* platinum tin sulfide Pt16Sn16S15 (No. 146), temperature: 300: r²SCAN lattice thermal conductivity in its best direction at 300 K by the Boltzmann equation in r2SCAN 6.13 W/(m K), mean lattice thermal conductivity with one isotope of each element at 300 K by the Boltzmann equation in r2SCAN 5.31 W/(m K), share of the heat-carrying phonons' scattering that is by four-phonon collisions at 300 K by the Boltzmann equation in r2SCAN 3.6 %, free path beyond which half of the heat is carried at 300 K by the Boltzmann equation in r2SCAN 177.0 nm, lattice thermal conductivity along a at 300 K by the Boltzmann equation in r2SCAN 4.79 W/(m K), lattice thermal conductivity along b at 300 K by the Boltzmann equation in r2SCAN 4.79 W/(m K)
* PtSnO4 (P21212), temperature: 300: r²SCAN lattice thermal conductivity in its best direction at 300 K by the Boltzmann equation in r2SCAN 21.03 W/(m K), mean lattice thermal conductivity with one isotope of each element at 300 K by the Boltzmann equation in r2SCAN 18.89 W/(m K), share of the heat-carrying phonons' scattering that is by four-phonon collisions at 300 K by the Boltzmann equation in r2SCAN 13.9 %, free path beyond which half of the heat is carried at 300 K by the Boltzmann equation in r2SCAN 48.3 nm, lattice thermal conductivity along a at 300 K by the Boltzmann equation in r2SCAN 16.42 W/(m K), lattice thermal conductivity along b at 300 K by the Boltzmann equation in r2SCAN 18.03 W/(m K)